Relaxed structures from a DFT study of randomly placed Nb atoms on Al sites in Al (Fm-3m); 2.9 per 100 lattice sites

They can include metastable forms, forms that only their symmetry keeps from distorting, and reference structures, such as a clean host or a free molecule. Many lattices were held, and may come from another functional. Learned potentials proposed many of the starting structures, and made any amorphous part.

A periodic cell (202 Al and 6 Nb atoms), relaxed in PBEsol with the lattice free:
208
Lattice="4.0483 -10.0289 10.0163 4.0156 -8.0354 -12.0188 14.0965 6.012 0.0238" pbc="T T T"
Al 6.004 -8.046 -10.026
Al 8.01 -6.012 -10.029
Al 12.008 -6.046 -9.964
Al 14.072 -4.071 -10.007
Al 10.035 -4.035 -10.017
Al 18.028 -4.012 -10.024
Al 16.032 -1.992 -10.024
Al 6.031 -10.046 -8.057
Al 10.055 -10.032 -8.062
Al 8.038 -8.07 -8.036
Al 3.983 -8.041 -8.034
Al 12.078 -8.04 -8.023
Al 6.043 -6.04 -8.009
Al 10.006 -6.049 -7.994
Al 14.114 -6.026 -8.017
Al 18.114 -6.004 -8.043
Al 16.083 -4.054 -8.025
Al 8.03 -4.016 -7.99
Al 12.088 -4.039 -7.986
Al 14.109 -2.025 -7.996
Al 16.098 -0.003 -8.021
Al 6.059 -12.022 -6.032
Al 10.064 -12.02 -6.023
Al 8.047 -10.038 -5.988
Al 12.097 -10.029 -6.03
Al 10.058 -8.057 -6.017
Al 6.027 -8.037 -6.011
Al 14.107 -8.018 -6.012
Al 18.123 -8.009 -6.019
Al 4.015 -6.033 -5.987
Al 8.045 -6.016 -5.983
Al 12.077 -6.04 -6.013
Al 16.113 -6.042 -5.965
Al 2.045 -4.031 -5.956
Al 6.015 -4.019 -5.959
Al 10.071 -4.024 -5.998
Al 14.124 -4.025 -5.994
Al 18.079 -4.037 -5.994
Al 8.04 -2.017 -5.983
Al 12.093 -2.007 -5.98
Al 16.107 -2.003 -5.97
Al 14.121 -0.014 -5.958
Al 10.065 -14.035 -4
Al 8.05 -12.038 -4.004
Al 12.087 -12.02 -4.009
Al 16.107 -12.021 -3.988
Al 6.039 -10.031 -4.005
Al 10.079 -10.039 -3.996
Al 14.093 -10.023 -4.009
Al 18.115 -10.031 -4.008
Al 4.006 -8.031 -4.014
Al 8.067 -8.026 -3.986
Al 12.087 -8.033 -4.011
Al 16.109 -8.042 -3.982
Al 20.145 -8.029 -4.01
Al 6.059 -6.016 -3.973
Al 10.09 -6.027 -4.003
Al 14.095 -6.038 -3.974
Al 18.136 -6.047 -3.983
Al 16.118 -4.052 -3.978
Al 8.065 -4.011 -3.977
Al 12.102 -4.015 -4.001
Al 10.059 -2.005 -3.986
Al 14.124 -1.989 -3.995
Al 12.04 -0.007 -4.008
Nb 16.132 -0.027 -3.965
Al 14.157 1.986 -3.985
Al 4.003 -3.998 -3.935
Al 6.031 -1.999 -3.926
Al 8.035 0.001 -3.949
Al 12.112 1.974 -2.071
Al 10.028 -16.062 -1.988
Al 16.101 -14.096 -1.993
Al 8.047 -14.047 -2.01
Al 12.086 -14.023 -2.007
Al 18.092 -12.063 -1.992
Al 22.078 -12.075 -1.987
Al 6.054 -12.029 -2.008
Al 10.075 -12.028 -1.996
Al 14.119 -12.036 -2.013
Al 8.053 -10.045 -1.992
Al 12.091 -10.029 -2
Al 16.106 -10.036 -1.984
Al 20.12 -10.023 -2.008
Al 6.037 -8.032 -2.007
Al 10.082 -8.032 -2
Al 14.107 -8.037 -1.993
Al 18.125 -8.028 -1.991
Al 4.017 -6.068 -2.014
Al 8.072 -6.023 -1.975
Al 12.096 -6.026 -1.985
Al 16.114 -6.044 -1.97
Al 2.063 -4.009 -2.008
Al 6.028 -4.008 -1.981
Al 10.113 -4.032 -1.994
Al 14.116 -4.012 -1.994
Al 18.112 -4.026 -1.993
Al 8.117 -2.034 -1.97
Al 12.124 -1.99 -2.018
Al 16.105 -2.006 -1.981
Al 10.079 0.033 -2.004
Al 14.139 0.014 -1.997
Al 14.057 3.996 -1.995
Nb 4.047 -1.983 -1.896
Al 6.042 0.03 -1.927
Al 8.047 -16.057 -0.028
Al 10.078 -14.04 -0.001
Al 16.112 -12.064 0.022
Al 8.061 -12.037 0.001
Al 12.098 -12.034 0.008
Al 6.046 -10.032 0.003
Al 10.078 -10.039 0.011
Al 14.112 -10.047 0.016
Al 18.106 -10.028 0.005
Al 4.02 -8.052 0.003
Al 8.054 -8.037 0.016
Al 12.093 -8.029 0.004
Al 16.122 -8.034 0.036
Al 20.152 -8.021 0.009
Al 6.04 -6.023 0.011
Al 10.079 -6.039 0.017
Al 14.104 -6.026 0.025
Al 18.127 -6.032 0.045
Al 4.056 -4.058 -0.002
Al 8.07 -4.012 0.015
Al 12.127 -4.02 -0.01
Al 16.118 -4.027 0.034
Al 1.975 -2.009 0.014
Al 6.084 -1.973 0.011
Al 10.147 -1.998 -0.004
Al 14.122 -1.99 0.03
Al 8.095 0.01 0.008
Al 12.115 0.024 -0.007
Nb 3.956 0.067 0.024
Al 6.024 1.964 -0.01
Al 10.074 2.003 -0.004
Al 14.118 2.01 0.013
Al 12.04 3.965 -0.02
Al 16.146 -0.005 0.088
Nb 4.042 -2.012 1.935
Al 8.066 -14.078 2.008
Al 6.066 -12.051 2.014
Al 10.068 -12.059 2.029
Al 14.11 -12.058 2.029
Al 8.07 -10.051 2.016
Al 12.084 -10.051 2.002
Al 16.125 -10.056 2.032
Al 6.07 -8.054 2.019
Al 18.148 -8.057 2.037
Al 10.066 -8.038 2.005
Al 14.114 -8.045 2
Al 4.067 -6.072 2.039
Al 8.057 -6.024 2.013
Al 12.096 -6.042 2
Al 16.142 -6.042 2.05
Al 2.08 -4.009 2.01
Al 6.061 -3.985 1.985
Al 10.095 -4.039 2.019
Al 14.118 -4.042 2.027
Al 18.136 -4.042 2.049
Al 8.12 -1.984 2.001
Al 12.111 -2.042 1.995
Al 6.008 -0.005 1.967
Al 10.103 0.036 2.008
Al 14.1 0.024 2.024
Nb 12.086 1.994 1.969
Al 16.127 -2.037 2.056
Al 8.072 -12.05 4.032
Al 6.085 -10.042 4.031
Al 10.076 -10.042 4.044
Al 14.076 -10.037 4.028
Al 4.05 -8.054 4.041
Al 12.067 -8.052 3.989
Al 16.14 -8.061 4.03
Al 8.075 -8.027 4.024
Al 14.091 -6.053 4.016
Al 6.062 -6.008 4.009
Al 10.09 -6.049 4.028
Al 4.058 -3.981 3.974
Al 8.077 -4.005 4.006
Al 12.101 -4.04 4.021
Al 16.117 -4.037 4.046
Al 10.117 -1.998 3.995
Al 14.11 -2.001 4.003
Al 12.1 0.024 3.982
Al 16.131 0.017 4.009
Al 18.156 -6.043 4.065
Al 6.067 -8.026 6.034
Al 14.07 -8.031 6.02
Al 16.101 -6.051 6.017
Al 4.037 -6.023 6.019
Al 8.075 -6.008 6.027
Al 12.082 -6.043 6.041
Al 10.094 -4.02 6.041
Al 14.088 -4.023 6.034
Al 12.098 -1.989 6.016
Al 16.107 -1.992 6.003
Al 6.094 -11.989 6.089
Al 8.087 -10.027 6.075
Al 10.078 -8.041 6.069
Al 18.138 -4.018 6.056
Al 4.015 -8.031 8.01
Nb 12.11 -8.026 8.042
Al 10.099 -6.037 8.037
Al 14.092 -6.046 8.013
Al 16.089 -4.013 8.008
Al 6.028 -10.037 8.069
Al 8.015 -7.997 8.055

A periodic cell (202 Al and 6 Nb atoms), relaxed in PBEsol with the lattice free:
208
Lattice="4.0564 -8.0487 -12.0311 -12.0383 4.0717 -8.0086 7.9938 12.0541 -4.0374" pbc="T T T"
Al -1.987 4.055 -22.08
Al 0.001 6.077 -22.08
Al -4.004 0.067 -20.079
Al -1.971 2.061 -20.076
Al 0.05 4.044 -20.078
Al -1.969 6.062 -20.063
Al 2.017 6.082 -20.082
Al 0.025 8.095 -20.064
Al -5.982 -1.954 -20.047
Al -3.978 4.078 -20.046
Al 5.986 6.036 -20.027
Al -5.978 -3.964 -18.055
Al -3.958 -1.972 -18.095
Al -1.965 0.047 -18.077
Al -5.985 0.059 -18.06
Al 0.036 2.04 -18.056
Al 4.022 2.016 -18.052
Al -3.976 2.063 -18.068
Al -1.979 8.074 -18.067
Al 2.04 8.076 -18.087
Al -2.002 12.077 -18.053
Al -7.979 -1.957 -18.02
Al 2.021 0.03 -18.019
Al 2.016 4.044 -18.038
Al 6.004 4.026 -18.044
Al -1.957 4.078 -18.045
Al 3.999 6.045 -18.037
Al -3.987 6.067 -18.04
Al 0.028 6.084 -18.046
Al 0.048 10.074 -18.035
Al -3.961 -4.011 -16.062
Al -0.003 -4.03 -16.056
Al -5.948 -1.967 -16.053
Al 2.021 -2.038 -16.073
Al -3.975 0.029 -16.096
Al 6.028 2.01 -16.062
Al 8.027 4.018 -16.061
Al -1.993 10.081 -16.062
Al -1.992 -1.982 -16.041
Al -7.982 0.034 -16.021
Al 0.02 0.006 -16.033
Al 4.029 0.012 -16.035
Al -5.975 2.036 -16.033
Al -1.992 2.035 -16.048
Al 2.019 2.005 -16.027
Al 0.002 4.04 -16.011
Al 4.005 4.021 -16.03
Al -3.976 4.073 -16.036
Al 1.993 6.038 -16.025
Al 6.02 6.029 -16.03
Al -5.97 6.088 -16.016
Al -1.976 6.086 -16.03
Al 3.996 8.009 -16.033
Al -4.01 8.096 -16.04
Al 0.035 8.089 -16.024
Al 2.048 10.069 -16
Al 2.045 -4.044 -14.062
Al 4.036 -2.019 -14.05
Al 8 -2.017 -14.07
Al 8.039 2.004 -14.056
Al 10.039 4.01 -14.057
Al 6.048 8.057 -14.068
Al 0.024 -6.023 -14.021
Al -1.994 -3.996 -13.99
Al -3.989 -1.993 -14.012
Al 0.027 -2.013 -14.037
Al -5.97 0.013 -14.014
Al -1.995 -0.005 -14.034
Al 2.048 -0.025 -14.044
Al 6.043 0 -14.041
Al -7.994 2.031 -14.017
Al -3.976 2.014 -14.038
Al 0.004 1.988 -14.029
Al 4.036 1.99 -14.038
Al -2.013 4.029 -14.023
Al 1.992 3.989 -14.025
Al 6.032 4.011 -14.041
Al -5.947 4.069 -14.022
Al 3.999 6.016 -14.037
Al 8.052 6.032 -14.045
Al -3.975 6.109 -14.014
Al -0.011 6.084 -14.019
Nb 2.033 7.996 -14.041
Al -6.003 8.097 -14.019
Al -2.033 8.121 -14.043
Al -4.027 10.107 -14.015
Al 0.038 10.059 -14.012
Al -2.04 12.112 -14.02
Nb -3.982 0.007 -12.052
Al 0.058 -0.02 -12.052
Al -5.97 2.022 -12.068
Al 6.029 6.033 -12.053
Al 10.054 6.021 -12.051
Al 4.028 8.015 -12.063
Al 8.037 8.039 -12.07
Al -0.018 8.085 -12.061
Nb -2.01 10.148 -12.064
Al 0.003 12.086 -12.082
Al -2.09 14.174 -12.068
Al 4.021 -8.023 -12.029
Al 2.036 -6.02 -12.009
Al 0.049 -4.004 -12.028
Al 4.044 -4.019 -12.021
Al -2.004 -1.994 -12
Al 2.058 -2.02 -12.026
Al 6.042 -2.009 -12.049
Al -8.027 0.033 -11.984
Al 4.05 -0.012 -12.029
Al -2.017 1.989 -12.05
Al 2.04 1.982 -12.044
Al 6.045 2.008 -12.032
Al -10.046 2.06 -12.047
Al 0.004 4.035 -12.047
Al 4.001 4.021 -12.041
Al 8.044 4.001 -12.044
Al -8.007 4.06 -12.04
Al -4.003 4.073 -12.009
Al 2 6.046 -12.027
Al -5.994 6.108 -12.011
Al -2.003 6.056 -12.003
Al -4 8.115 -12.007
Al 2.065 9.981 -12.045
Al -6.085 10.095 -12.035
Al -4.048 12.101 -12.033
Al 0.019 1.981 -10.104
Al 8.033 6.016 -10.057
Al -6.073 8.126 -10.06
Al -4 10.091 -10.058
Al 0.003 10.064 -10.087
Al -2.026 12.146 -10.09
Al 1.944 12.093 -10.053
Al -0.045 14.12 -10.071
Al 2.052 -4.016 -10.012
Al -4.008 -1.982 -10.03
Al 0.034 -1.983 -10.036
Al 4.035 -2.003 -10.008
Al -2.018 0.017 -10.034
Al 2.034 0.01 -10.003
Al 6.042 -0.013 -10.026
Al -5.971 0.082 -10.029
Al -4.033 1.997 -10.028
Al 4.034 2.005 -10.016
Al -8.022 2.063 -10.032
Al -6.002 4.028 -10.024
Al -2 3.965 -10.041
Al 1.994 3.996 -10.024
Al 6.015 4.02 -10.036
Al -10.043 4.088 -10.042
Al 3.996 6.024 -10.018
Al -8.031 6.074 -10.025
Al -3.999 6.094 -10.01
Al -0.006 6.071 -10.041
Al 2.039 8.042 -9.991
Al 6.014 8.025 -10.041
Nb -1.987 8.069 -10.013
Al 3.996 10.056 -10.047
Al -1.973 1.978 -8.052
Al -6.024 6.145 -8.056
Al -4.002 8.104 -8.06
Al 6.004 10.059 -8.067
Al -0.04 12.094 -8.055
Al 3.959 12.101 -8.062
Al -1.992 -1.994 -8.036
Al 2.023 -2.008 -7.994
Al -4.046 0.04 -7.977
Al 0.029 0.011 -8.014
Al 4.046 -0.006 -7.984
Al 2 2.006 -8.008
Nb -6.072 2.059 -8.011
Al -4.018 4.013 -8.035
Al -0.019 4.001 -8.05
Al 4.014 3.996 -8.012
Al -8.01 4.074 -8.044
Al 1.971 6.036 -8.008
Al 6.01 6.025 -8.034
Al -1.998 6.058 -8.045
Al 8.018 8.006 -8.039
Al -0.017 8.09 -8.04
Al 4.021 8.052 -8.016
Al -2.009 10.08 -8.033
Al 1.986 10.08 -8.027
Al -2.027 4.003 -6.065
Al 3.992 10.086 -6.052
Al 5.988 12.078 -6.06
Al 0.014 -2.059 -6.01
Al -2.017 0.02 -6.032
Al 1.999 0.01 -6.021
Al -4.113 2.042 -6.008
Nb -0.012 2.012 -6.027
Al 4.067 1.996 -6.017
Al 1.956 4.009 -6.045
Al -6.041 4.06 -6.05
Al 3.975 6.03 -6.03
Al -4.027 6.053 -6.047
Al -0.041 6.1 -6.032
Al 5.993 8.035 -6.021
Al 1.988 8.077 -6.02
Al 7.979 10.046 -6.045
Al -0.03 4.005 -4.054
Al 3.957 3.997 -4.058
Al -0.014 0.017 -4.047
Al -2.013 2.019 -4.04
Al 1.989 1.993 -4.043
Al 1.949 6.025 -4.038
Al 3.962 8.051 -4.031
Al 5.967 10.053 -4.045
Al -0.021 2.021 -1.981
Al 1.962 4.005 -2.042

A periodic cell (202 Al and 6 Nb atoms), relaxed in PBEsol with the lattice free:
208
Lattice="-0.0108 8.0449 12.0624 -0.0391 -12.0679 8.042 16.0056 0.0296 -0.034" pbc="T T T"
Al 0.023 -0.003 0.005
Al 3.988 0.018 0.02
Al 8.002 0.008 -0.002
Al 15.971 -1.962 1.939
Nb 4.043 -1.989 1.951
Al 8.017 -1.999 1.981
Al 12.049 -1.966 1.999
Al 2.003 -0.045 2.037
Al 5.976 0.01 1.995
Al 10.027 0.007 2.004
Al 14.013 0.027 1.988
Al 15.956 -4.037 3.948
Al 5.974 -6.009 3.999
Al 3.934 -3.954 3.969
Al 7.98 -3.995 3.992
Al 12.051 -3.977 3.98
Nb 1.822 -2.028 4.038
Al 5.986 -1.998 3.976
Al 9.991 -1.999 4.008
Nb 14.089 -1.972 3.997
Al 3.945 -0.066 3.993
Al 7.982 -0.003 3.991
Al 12.04 0.002 4
Al 15.982 0.06 3.986
Al 2.016 2.03 4.02
Al 5.987 2.014 3.996
Al 9.989 2.022 4.002
Al 13.992 2.092 3.997
Al 15.98 -6.044 5.929
Al 1.978 -8.094 6.002
Al 5.975 -8.052 6.009
Al 13.995 -8.065 6.036
Al 9.968 -8.013 6.026
Al 3.953 -6.03 5.964
Al 7.968 -6.001 6.003
Al 12.012 -6.02 5.979
Al 1.951 -4.015 5.982
Al 5.943 -3.979 6.006
Al 10.013 -4.007 5.98
Al 14.005 -3.987 5.987
Al 3.922 -2.022 6.008
Al 7.982 -1.999 6.019
Al 12.035 -1.992 5.976
Al 15.978 -1.989 6.034
Al 1.973 -0.037 6.013
Al 5.954 -0.024 5.995
Al 10.005 0.005 5.993
Al 14.003 0.011 5.98
Al 0.006 2.019 5.999
Al 3.967 2.013 5.999
Al 7.984 1.998 6.01
Al 12.005 2.018 5.994
Al 9.986 4.026 6.025
Al 9.979 -10.051 8.029
Al 3.949 -8.008 8.037
Al 7.971 -8.025 8.02
Al 11.97 -8.021 8.031
Al 1.962 -6.019 7.969
Al 5.957 -6.023 7.993
Al 9.988 -5.996 7.997
Al 13.988 -6.007 8.003
Al -0.013 -4.024 8.047
Al 3.938 -4.018 8.024
Al 7.976 -4.015 8.012
Al 12.004 -3.985 8.001
Al 9.989 -1.99 8.003
Al 3.973 -0.025 8.025
Al 7.984 0.014 8.016
Al 12 0.001 7.983
Al 15.98 0.006 8.001
Al 1.979 1.993 8.03
Al 5.977 2.016 8.007
Al 9.998 2.002 8.021
Al 14 2.03 7.968
Al 0.007 4.003 8.041
Al 3.985 4.01 8.016
Al 7.996 4.017 8.044
Al 11.99 4.022 8.024
Al 1.976 -10.062 8.124
Al 5.949 -10.028 8.063
Al 13.982 -10.02 8.057
Al 0.002 -8.044 8.061
Al 1.979 -2.02 8.08
Al 5.977 -2.006 8.053
Al 13.978 -2 8.06
Al 7.965 -10.043 10.035
Al 11.982 -10.033 10.046
Al 5.957 -7.989 10.046
Al 9.959 -8.035 10.014
Al 13.973 -7.97 10.047
Al 7.983 -6.022 10.018
Al 11.957 -5.996 10.014
Al 5.967 -4.032 10.037
Al 9.983 -3.981 10.024
Al 7.983 -1.993 10.017
Al 11.98 -1.97 10.04
Al 5.987 0.018 10.03
Al 9.972 0.019 10.02
Al 13.978 0.048 9.997
Al 3.995 2.019 10.048
Al 7.979 2.038 10.041
Al 11.987 2.011 10.019
Al 15.977 2.037 10.039
Al 5.987 4.041 10.044
Al 9.997 4.022 10.045
Al 13.986 4.034 10
Al 0.008 6.034 10.028
Al 3.997 6.033 10.017
Al 8.001 6.044 10.048
Al 11.975 6.054 10.012
Al -0.029 -10.031 10.112
Al 3.946 -10.003 10.099
Al 1.972 -7.97 10.074
Al -0.019 -6.011 10.072
Al 3.942 -5.993 10.052
Al 1.959 -4.018 10.072
Al 13.972 -4.002 10.058
Al 3.975 -2.009 10.059
Al 15.964 -1.97 10.057
Al 1.982 0.03 10.052
Al 1.994 4.001 10.081
Al 13.985 6.086 11.939
Al 7.968 -8.036 12.045
Al 11.944 -8.008 12.044
Al 9.963 -6.014 12.029
Al 7.985 -4 12.031
Al 5.981 -2.003 12.047
Al 9.967 -1.967 12.043
Al 1.968 -1.947 12.042
Al 7.957 0.025 12.027
Al 11.974 0.038 12.045
Al 15.981 4.079 12.05
Al 2.027 6.042 12.05
Al 5.982 6.05 12.044
Al 10.003 6.048 12.045
Al 12.011 8.064 12.031
Al -0.022 -7.988 12.081
Al 3.951 -7.976 12.056
Nb 1.951 -5.98 12.068
Al 5.997 -6.005 12.057
Al 13.939 -5.994 12.054
Al -0.029 -4.003 12.098
Al 3.944 -4.007 12.065
Al 11.966 -3.983 12.05
Al 13.97 -1.964 12.064
Al 3.98 -0.001 12.068
Al 15.966 0.042 12.067
Al 1.972 2.024 12.114
Al 5.962 2.017 12.08
Al 9.989 2.036 12.054
Al 13.982 2.029 12.057
Al 3.987 4.045 12.073
Al 7.985 4.048 12.06
Al 12.013 4.052 12.052
Al 5.952 -8.03 14.044
Al 13.968 -7.996 14.039
Al 11.968 -1.973 14.042
Al 9.938 0.03 14.043
Nb 13.945 0.017 14.023
Al 13.991 4.115 14.029
Al 1.961 -8.012 14.055
Al -0.017 -6.037 14.085
Al 3.943 -6.021 14.057
Al 7.97 -6.02 14.065
Al 11.947 -6.023 14.053
Al 1.965 -4.015 14.079
Al 5.959 -4.019 14.058
Al 9.961 -4.004 14.059
Al 13.978 -4.026 14.053
Al -0.022 -1.992 14.1
Al 3.958 -2.031 14.078
Al 7.972 -1.995 14.06
Al 2.003 -0.054 14.102
Al 5.966 -0.017 14.084
Al 3.956 1.976 14.088
Al 7.966 2.032 14.051
Al 12.004 2.041 14.057
Al 15.96 1.999 14.067
Al 5.957 4.047 14.058
Al 1.99 4.088 14.061
Al 10.017 4.053 14.071
Al 11.958 -3.992 16.049
Al 13.94 -1.978 16.019
Al -0.032 -0.085 16.044
Al 11.965 0.012 16.033
Al 13.966 1.944 16.039
Al 1.977 1.982 16.023
Al 1.962 -6.079 16.113
Al 5.97 -6.03 16.059
Al 9.949 -6.028 16.08
Al 13.955 -6.021 16.06
Al -0.021 -4.018 16.077
Al 3.965 -4.039 16.068
Al 7.977 -4.009 16.082
Nb 1.999 -2.074 16.116
Al 5.998 -2.028 16.076
Al 9.971 -1.967 16.063
Al 3.969 -0.053 16.085
Al 7.97 0.019 16.08
Al 9.976 2.019 16.052
Al 13.969 -3.968 18.026
Al 1.974 -4.025 18.101
Al 5.956 -4.018 18.084
Al 9.97 -3.991 18.065
Al -0.015 -2.024 18.088
Al 3.957 -2.024 18.102
Al 7.974 -2.004 18.103
Al 11.962 -1.968 18.066
